Calculated properties

Compound; Space group; Functional; Result
ZrCoAs; Pnma; r2SCAN; "log moment slope with log volume 16.0; hydrostatic bulk modulus 165 GPa"
NaRhGeO₄; Imma; r2SCAN; "mean Bader charge (Na) 0.88 e; mean Bader charge (Rh) 1.32 e; mean Bader charge (Ge) 2.45 e; mean Bader charge (O) -1.16 e"
Ni₄Zn₃Al; P4/mmm; r2SCAN; formation energy -0.36 eV per atom
Cs₂Cd₃Te₄; Ibam; r2SCAN+rVV10; bulk modulus 20 GPa
Sr₂RhZn₃; Pmm2; r2SCAN; "electrons per atom (filled shells, Rh 4d) 9.0; band centre from the Fermi level (filled shells, Rh 4d) -1.78 eV; electrons per atom (filled shells, Zn 3d) 10; band centre from the Fermi level (filled shells, Zn 3d) -7.40 eV"
Na₂MoF₅; C2/c; r2SCAN+U; "effective density of valence states at 300 K 9.1e+20 per cm³; distance to the next valence band of its spin 0.00 eV"
LaIn₂Ge₂; P3̄m1; r2SCAN; "wavelength (dip in reflectance) 430 nm; reflectance (dip in reflectance) 51 %"
KRhF6; R-3m; r2SCAN; hole mass (along c) 32 m_e